First-principles data

LDA predicts that Sc3RuIr2P3 (space group Amm2) (+2% biaxial strain in the (010) plane) has an average volume per atom of 15 Å³ per atom.